Formula; System; Method; Remark; Work function of the uncoated surface [eV]
bare β-Mo2N(001); ordered monolayer of the phosphonic acid C8H19O3P (R-PO(OH)2 → RPO3H* + ½ H2, R = octyl), coverage 3.69 molecules nm⁻², 2 per surface cell; r2SCAN+rVV10 on rev-vdW-DF2 geometries; "not checked against measurements; r2SCAN+rVV10's magnetism here may be an artefact"; 3.80
bare Ir(111) surface; ordered monolayer of the carboxylic acid C8H8O2 (R-COOH → RCOO* + ½ H2, R = benzyl), coverage 3.93 molecules nm⁻², 2 per surface cell; r2SCAN+rVV10 on rev-vdW-DF2 geometries; not checked against measurements; 5.64
adsorbate-free ZrN(100); ordered monolayer of the carboxylic acid C5H10O2 (R-COOH → RCOO* + ½ H2, R = butyl), coverage 4.77 molecules nm⁻², 1 per surface cell; optB88-vdW on rev-vdW-DF2 geometries; "not checked against measurements; noisy by about 0.05 eV"; 2.71
bare W(110); ordered monolayer of C6H6O (R-OH → RO* + ½ H2, R = phenyl), 4.72 molecules per nm², 2 per cell; BEEF-vdW on rev-vdW-DF2 geometries; not checked against measurements; 5.07
bare Co(0001); ordered monolayer of the alkyne C8H6 (R-C≡CH → RCC* + ½ H2, R = phenyl), 4.76 molecules per nm², 2 per cell; optB88-vdW on rev-vdW-DF2 geometries; "not checked against measurements; noisy by about 0.05 eV"; 5.23
bare Pt(111) surface; ordered monolayer of the carboxylic acid C5H10O2 (R-COOH → RCOO* + ½ H2, R = butyl), coverage 4.28 molecules nm⁻², 2 per surface cell; optB88-vdW on rev-vdW-DF2 geometries; "not checked against measurements; noisy by about 0.05 eV"; 5.99
bare Ag(111) surface; ordered monolayer of the thiol C12H23F3S (R-SH → RS* + ½ H2, R = 12,12,12-trifluorododecyl), coverage 3.97 molecules nm⁻², 2 per surface cell; BEEF-vdW on rev-vdW-DF2 geometries; not checked against measurements; 4.67
bare Cu(110) surface; ordered monolayer of the phosphonic acid C10H6F17O3P (R-PO(OH)2 → RPO3H* + ½ H2, R = 1H,1H,2H,2H-perfluorodecyl), coverage 2.79 molecules nm⁻², 1 per surface cell; r2SCAN+rVV10 on rev-vdW-DF2 geometries; not checked against measurements; 4.55